First-principles data

Q: What does optB88-vdW//rev-vdW-DF2 give for the reaction SiH3SiHSiH3* → SiH3SiH* + SiH3* on Mo/Si-terminated tetragonal MoSi2(110) (remark: the same calculation in rev-vdW-DF2 missed its lab check; an adsorbate has partly split)?
A: The activation barrier from the adsorbed reactant is 0.48 eV.

Q: What does rev-vdW-DF2 give for the reaction MoH(NH3)Cp2* → MoH(NH2)Cp2* + H* on Mo/N-terminated β-Mo2N(001) (remark: this method missed its lab check)?
A: The activation barrier from the adsorbed reactant is 1.20 eV.

Task: estimate the RPBE//rev-vdW-DF2 result for the reaction CHCCHC* → CCHCC* + H* on Ir(211).
Answer: activation barrier from the adsorbed reactant 1.13 eV

Q: What does rev-vdW-DF2 give for the elementary step CH₃CH₂CH₃* + * → CH₃CH₂CH₂* + H* on Mo₃Si(110) with Si termination (remark: this method missed its lab check; the barrier may be too low, as DFT didn't follow the whole path)?
A: The activation barrier from the adsorbed reactant is 1.11 eV and the energy of the transition state relative to the gas-phase reactant is 0.74 eV.

Task: estimate the RPBE//rev-vdW-DF2 result for the reaction CHCCCCH* → CHCCC* + CH* on Mo(110).
Answer: activation barrier from the adsorbed reactant 0.52 eV

Q: What does rev-vdW-DF2 give for CCC* + C* formation from the star isomer of C4* on the Al-terminated (110) surface of Al₃Ta (star-C4: three bare carbon atoms around a fourth) (remark: this method missed its lab check)?
A: The activation barrier from the adsorbed reactant is 1.13 eV.

Q: What does optB88-vdW//rev-vdW-DF2 give for CH₂CHC* → CHCHC* + H* on Ru/Si-terminated RuSi(110) with the CsCl structure (remark: the same calculation in rev-vdW-DF2 missed its lab check)?
A: The activation barrier from the adsorbed reactant is 1.47 eV.

Task: estimate the RPBE//rev-vdW-DF2 result for the surface reaction RuH(PF₃)_ads → RuH_ads + PF₃_ads over Ru(0001) (remark: a bond is so stretched that an adsorbate may be little more than its pieces; a ligand is bound by another atom than usual; the barrier may be far too high, as the path may not begin at the reactant's lowest pose; the path may not begin at the reactant's pose; the saddle is mainly another motion than the bond's breaking).
Answer: activation barrier from the adsorbed reactant 0.46 eV

Q: What does optB88-vdW//rev-vdW-DF2 give for acac ligand loss from AlH(acac)* to give AlH* and acac* on IrAl(110) with Al/Ir termination (acac: acetylacetonate) (remark: the same calculation in rev-vdW-DF2 missed its lab check; a bond is so stretched that an adsorbate may be little more than its pieces; the saddle has no imaginary mode on a rigid slab; the surface itself rearranges; the barrier may be far too high, as the path may not begin at the reactant's lowest pose)?
A: The activation barrier from the adsorbed reactant is 1.84 eV.

Task: estimate the rev-vdW-DF2 result for the reaction Rh(MeCp)* → Rh* + (MeCp)* on Rh(211) (remark: this method missed its lab check).
Answer: activation barrier from the adsorbed reactant 0.48 eV

Q: What does r2SCAN+rVV10//rev-vdW-DF2 give for the reaction Ti(NH3)(Cp)* → Ti(NH3)* + (Cp)* on N/Ti-terminated TiN(100) (remark: the same calculation in rev-vdW-DF2 missed its lab check)?
A: The activation barrier from the adsorbed reactant is 1.90 eV.

Q: What does RPBE//rev-vdW-DF2 give for SiH₄(ads) → SiH₃(ads) + H(ads) on TiSi₂(111) (C54 phase, Si termination, Cl precoverage 7.3 nm⁻²) (A = 1.36 nm²) (remark: the surface itself rearranges; the layer rearranges into a lower form than its reference; the layer has a lower arrangement that the search missed; counts from the reactant's rearranged layer; the top may be too high, as its layer is in a higher form than the reactant's; may include a further rebuilding of the surface; the reactant is unbound in this method, so this means little)?
A: The activation barrier from the adsorbed reactant is 1.00 eV.

Q: What does r2SCAN+rVV10//rev-vdW-DF2 give for Ta(CH₃)₃Cl₂* dissociation to Ta(CH₂)(CH₃)₂Cl₂* + H* over ε-TaN(10-11) with N termination (remark: the same calculation in rev-vdW-DF2 missed its lab check; it probably has a faster way to split)?
A: The activation barrier from the adsorbed reactant is 0.41 eV and the energy of the transition state relative to the gas-phase reactant is -3.39 eV.

Task: estimate the rev-vdW-DF2 result for Ir(CH₂CHCH₂)(CO)₃* → Ir(CO)₃* + CH₂CHCH₂* over the Si-terminated (011) facet of IrSi (b < a < c) (remark: this method missed its lab check).
Answer: activation barrier from the adsorbed reactant 0.30 eV and energy of the transition state relative to the gas-phase reactant -2.63 eV

Task: estimate the rev-vdW-DF2 result for the elementary step Al(CH₂CHCH₂)(N(CH₃)₂)* → Al(CH₂CHCH₂)* + N(CH₃)₂* over the Al/Ni-terminated NiAl(110) slab (remark: this method missed its lab check; the saddle has no imaginary mode on a rigid slab).
Answer: activation barrier from the adsorbed reactant 1.00 eV

Task: estimate the r2SCAN+rVV10//rev-vdW-DF2 result for the dissociation of Al(N(CH₃)₂)Br₂* into AlBr₂* and N(CH₃)₂* on Al-terminated Al₃Ti(110) (remark: the same calculation in rev-vdW-DF2 missed its lab check).
Answer: activation barrier from the adsorbed reactant 0.97 eV and energy of the transition state relative to the gas-phase reactant -1.71 eV

Q: What does optB88-vdW//rev-vdW-DF2 give for the reaction Ni(cyclo[C(CHCH3)CHCHCHCH])(EtCp)* → Ni(EtCp)* + cyclo[C(CHCH3)CHCHCHCH]* on Ni-terminated δ-Ni2Si(100) (axes b < a < c) (remark: the same calculation in rev-vdW-DF2 missed its lab check; the saddle has no imaginary mode on a rigid slab; the barrier may be too low, as DFT didn't follow the whole path)?
A: The activation barrier from the adsorbed reactant is 0.56 eV.

Task: estimate the optB88-vdW//rev-vdW-DF2 result for the reaction CO* → C* + O* on Si-terminated tetragonal WSi2(112) (remark: the same calculation in rev-vdW-DF2 missed its lab check; the surface itself rearranges).
Answer: activation barrier from the adsorbed reactant 0.86 eV and energy of the transition state relative to the gas-phase reactant 0.04 eV

Task: estimate the r2SCAN+rVV10//rev-vdW-DF2 result for hydrogen transfer from CH₂CHC* to the Sc/Si-terminated ScSi(010) surface (c < a < b axis convention) to give CHCHC* and H* (remark: the same calculation in rev-vdW-DF2 missed its lab check).
Answer: activation barrier from the adsorbed reactant 0.88 eV

Task: estimate the rev-vdW-DF2 result for H loss from adsorbed C₂H₂ to give CHC* and H* on the Ni/Si termination of NiSi(111) in the presence of preadsorbed Si (13.0 atoms nm⁻²) (A = 1.16 nm²) (remark: this method missed its lab check on clean surfaces' barriers).
Answer: activation barrier from the adsorbed reactant 1.66 eV, reverse activation barrier from the separately adsorbed products 1.10 eV, energy of the transition state relative to the gas-phase reactant -0.92 eV and energy of the transition state less that on the clean surface, both relative to the gas 0.04 eV

Q: What does optB88-vdW//rev-vdW-DF2 give for the elementary step SiH₂OCH₃* + * → SiHOCH₃* + H* on NbSi₂(10-12) with Si termination (remark: the same calculation in rev-vdW-DF2 missed its lab check; the surface itself rearranges)?
A: The activation barrier from the adsorbed reactant is 0.38 eV.

Task: estimate the rev-vdW-DF2 result for the reaction SiHCl* → SiH* + Cl* on W(110) (remark: this method missed its lab check).
Answer: activation barrier from the adsorbed reactant 0.45 eV

Q: What does rev-vdW-DF2 give for CoH(PF₂)(PF₃)(ads) → Co(PF₂)(PF₃)(ads) + H(ads) on CoAl(110) with mixed Al/Co termination (remark: this method missed its lab check)?
A: The activation barrier from the adsorbed reactant is 0.14 eV.

Q: What does RPBE//rev-vdW-DF2 give for the reaction CNH* → CN* + H* on Al-terminated γ-TiAl(110)?
A: The activation barrier from the adsorbed reactant is 0.96 eV.

Task: estimate the RPBE//rev-vdW-DF2 result for the reaction AlH(N(CH3)2)* → Al(N(CH3)2)* + H* on Al-terminated RuAl(100).
Answer: activation barrier from the adsorbed reactant 0.96 eV

Q: What does RPBE//rev-vdW-DF2 give for the reaction Rh(Me-amd)* → Rh* + Me-amd* on Al/Rh-terminated RhAl(110) (Me-amd: N,N'-dimethylacetamidinate)?
A: The activation barrier from the adsorbed reactant is 0.07 eV.

Q: What does r2SCAN+rVV10//rev-vdW-DF2 give for HfI₃* → HfI₂* + I* on Si-terminated HfSi(210) (b < c < a) (remark: the same calculation in rev-vdW-DF2 missed its lab check; the top lies below the separated reactants or products)?
A: The activation barrier from the adsorbed reactant is 0.59 eV.

Q: What does rev-vdW-DF2 give for the reaction B2* → 2 B* on Si-terminated MnP-type RhSi(011) (axes b < a < c) (remark: this method missed its lab check; the saddle has no imaginary mode on a rigid slab)?
A: The activation barrier from the adsorbed reactant is 1.30 eV.